Calculated properties

At the GFN1-xTB (tight binding) level, Zr2S3Se (P3m1) (remark: doubtful: it relaxed to a cell whose proportions differ from the given one's by over 8%) shows a bulk elastic modulus of 52 GPa. At the mBEEF level, Mo6AlGe (Pm-3) shows a ΔE_f of -0.2 eV atom⁻¹.